compound  case  theory  remark  Ru 3d5/2 BE (vs. E$_{F}$, one-point calibration to experiment) [eV]  Ru 3d5/2 chemical shift referenced to the substrate's own Ru 3d5/2 line [eV]
(2×2)-O/Ru(0001) (0.25 ML, hcp hollow)  Ru atom (in C7H9Ru; bonded to 5 C, and to O and 4 Ru of the surface) of the adsorbed product of the step Ru(EtCp)2 → Ru(EtCp)* + EtCp*, surface coverage 0.99 nm⁻²  PBEsol ΔSCF on r2SCAN+rVV10 geometries  its lab check passed, but had no case like this; the product may have lower forms; less sure for a transition metal in a compound  279.91  -0.08